* bare Mo(110), S atom (bonded to 4 Mo of the surface) of reacted SF6 (split into S (on Mo) and 6 × F (on Mo)), coverage 0.89 per nm²: r²SCAN+rVV10 (remark: other products may be lower) length of the shortest bond from sulfur to surface molybdenum 2.38 Å, maximum bond length r_max(S–Mo_surf) 2.81 Å, Δz above the uppermost heavy atom of the adsorbate-free surface 1.7 Å